Task: estimate the DFT (r2SCAN) result for Ag3Cd2SbO6 (space group C2/m, no. 12).
Answer: formation energy per atom -1.01 eV atom⁻¹

Task: estimate the DFT (PBEsol) result for TiWCo6 (space group Fm-3m, no. 225).
Answer: formation energy per atom -0.23 eV atom⁻¹

Q: What does DFT (r2SCAN) give for WSTe (space group Cm, no. 8) (remark: doubtful: it includes the strain energy of another functional's geometry)?
A: The formation energy per atom is -0.45 eV atom⁻¹.

Q: What does DFT (r2SCAN) give for Cd5ZnSSe5 (space group P3m1)?
A: The formation energy per atom is -0.74 eV atom⁻¹.

Q: What does rev-vdW-DF2 give for WTa2Se6 (space group P-6m2)?
A: The formation energy per atom is -0.70 eV atom⁻¹.

Q: What does r2SCAN+D3(BJ)-ATM give for IrSnS4 (space group P2/m, no. 10)?
A: The formation energy per atom is -0.54 eV atom⁻¹.

Q: What does DFT (PBEsol) give for Zr3Pd2Ni2Bi2Sb2 (space group Pm)?
A: The formation energy per atom is -0.54 eV atom⁻¹.

Task: estimate the DFT (LDA) result for HfVO4 (space group I-4m2, no. 119) (remark: doubtful: it includes the strain energy of another functional's geometry).
Answer: formation energy per atom -3.23 eV atom⁻¹